First-principles data

formula  case  functional  remark  result
InAlP2 (P-4m2) with Ge on 6.25% of the In sites (6.8×10²⁰ cm⁻³)  ordered alloy, periodic array of neutral dopants, at the undoped r2SCAN lattice, no spin-orbit coupling  TASK on r²SCAN geometries  not checked against measurements  computed average position of the spin-minority impurity-derived gap band with respect to the valence band top 2.28 eV; computed onset of the impurity band in the gap (minority spin, VBM set to zero) 2.06 eV; computed energy above E_v of the top of the minority-spin impurity band in the band gap 2.37 eV; occupancy of the minority-spin in-gap impurity band 1 %; Ge character of the minority-spin in-gap impurity band 27 %; weight of the minority-spin in-gap impurity band on the neighbors of Ge 40 %
F-43m AlSb with [Sn_Al] = 1.1×10²¹ cm⁻³ (6.25% of Al sites)  periodically repeated neutral impurity, at the pure host's r2SCAN+rVV10 lattice constants, SOC not included  HSE06 on r²SCAN geometries  not checked against measurements; its carriers are neither clearly free nor bound  computed average position of the spin-minority impurity-derived gap band with respect to the valence band top 1.68 eV; computed onset of the impurity band in the gap (minority spin, VBM set to zero) 1.34 eV; computed energy above E_v of the top of the minority-spin impurity band in the band gap 1.86 eV; occupancy of the minority-spin in-gap impurity band 5 %; Sn character of the minority-spin in-gap impurity band 17 %; weight of the minority-spin in-gap impurity band on the neighbors of Sn 35 %
AlAs (F-43m) with Ge replacing 1.56% of the As atoms (3.4×10²⁰ cm⁻³)  neutral dopants on a regular lattice, r2SCAN cell of the dopant-free crystal, SOC off  LAK on r²SCAN geometries  not checked against measurements; its carriers are neither clearly free nor bound; the valence band edge is ill-defined  computed average position of the spin-minority impurity-derived gap band with respect to the valence band top 0.12 eV; computed onset of the impurity band in the gap (minority spin, VBM set to zero) 0.09 eV; computed energy above E_v of the top of the minority-spin impurity band in the band gap 0.19 eV; occupancy of the minority-spin in-gap impurity band 53 %; Ge character of the minority-spin in-gap impurity band 19 %; weight of the minority-spin in-gap impurity band on the neighbors of Ge 11 %